Within HSE06 + Boltzmann transport with a constant mean free path, RhB in P63/mmc (r2SCAN structure) (remark: the same calculation in r2SCAN missed its lab check) is found to have an apparent carrier concentration from the magnitude of the mean Hall coefficient at 295 K of 5.11 ×10²² cm⁻³ and a Hall mobility per nm of mean free path at 295 K of 0.623 cm²/(V s).
An O atom (neighbours Ga at 1.91 Å (which has 5 O), In at 2.10 Å (4 O), In at 2.22 Å (6 O), In at 2.31 Å (6 O); 3.32 Å from the defect) at an O vacancy (charge +1; the missing O was bonded to 1 In and 2 Ga; nearest metals Ga at 1.7 Å, In at 1.9 Å, Ga at 2.6 Å, Ga at 3.3 Å and In at 3.4 Å) in amorphous In-Ga oxide (In:Ga = 1:1) was studied in LAK on r2SCAN geometries (remark: a learned potential made the glass; this form is never the stable one in HSE06), where its atomic s spin population ρ<sub>s</sub> in the PAW sphere equals 0.003 electrons and its n<sub>p</sub>↑ − n<sub>p</sub>↓ within the atomic PAW sphere equals 0.053 electrons.
Within HSE06 on r2SCAN geometries, an O atom (bonded to 2 In and 2 Zn; 3.07 Å from the defect) (the higher in coupling of 2 such) at interstitial H (charge -1; as a hydroxyl; nearest metals Zn at 2.4 Å, In at 2.4 Å, In at 2.8 Å, Zn at 3.0 Å and In at 3.0 Å) in In-Zn-O in the amorphous phase (In:Zn at. ratio 1:2) (remark: such values missed their lab check; a learned potential made the glass; it may ionize in a larger cell; metals trap two of the electrons, and in HSE06 such forms are almost never as stable as charge +1) is found to have a NQCC C_Q for ¹⁷O of 2.68 MHz.
substitutional Cl at the O site in a-InGaZnO with In:Ga:Zn = 2:2:1 was studied in hybrid DFT (HSE06) (remark: a learned potential made the glass; not checked against measurements; some of its traps are shallow in r2SCAN, and may ionise in a larger cell), where its spread (1σ) of the +1/-1 defect transition level over sites equals 0.24 eV.
The reaction Hf-N + H2O → Hf-OH + H-N of one molecule with one Hf-N bond in amorphous Hf2Si2O5N2 (at one 2.12 Å bond picked as typical, with the attacked Hf bonded to 3 O and 2 N, and the leaving N to 1 Si and 2 Hf at angles of 99° and 135° to the bond) was studied in r2SCAN+rVV10 (remark: this method missed its lab check on reaction energies; a learned potential made the glass; other bonds change too; the search is unsure in glasses with a metal; the attacked bond doesn't fully break), where its energy of the product minus that of the free molecule plus the empty glass equals 0.17 eV.
the reaction SiF<sub>3</sub>CH<sub>3</sub>* → CH<sub>3</sub>* + SiF<sub>3</sub>* on Si-terminated MnP-type RhSi(011) (axes b < a < c) was studied in harmonic transition-state theory on rev-vdW-DF2 (remark: this method missed its lab check on barriers), where its log10 of the rate constant of the forward reaction in s⁻¹ at 200 °C equals -4.7, its log10 of the rate constant of the forward reaction in s⁻¹ at 300 °C equals -1.8, its log10 of the rate constant of the forward reaction in s⁻¹ at 400 °C equals 0.1, its 300 °C reverse rate constant per site at unit coverages, log10(k/s⁻¹) equals -8.4 and its reactive sticking coefficient at 300 °C (log10) equals -14.8.
Within PBEsol + a Boltzmann size-effect model, ScCu<sub>2</sub>Si<sub>2</sub> in I4/mmm (monocrystalline, zero surface specularity, mean over crystallographic orientations) (remark: not checked against measurements; its bulk resistivity comes from a calculation that missed its lab check) is found to have a resistivity of a 5 nm wide square wire at 295 K of 43.5 μΩ cm, a resistivity of a 10 nm wide square wire at 295 K of 26.5 μΩ cm, a resistivity of a 20 nm wide square wire at 295 K of 17.8 μΩ cm and a resistivity of a 50 nm wide square wire at 295 K of 12.6 μΩ cm.
Within rev-vdW-DF2 on r2SCAN+rVV10 geometries, the reaction Si-N + H2 → Si-H + H-N of one molecule with one Si-N bond in hydrogenated amorphous silicon nitride (SiN:H) with 20% H (modelled as Si44N62H26) (at one 1.78 Å bond picked for a low product, with the attacked Si bonded to 4 N, and the leaving N to 3 Si at angles of 124° and 124° to the bond) (remark: not checked against measurements; the glass is a bond-switching model) is found to have a pre-reaction complex (PRC) formation energy from the free gas molecule and the empty glass host of 0.09 eV.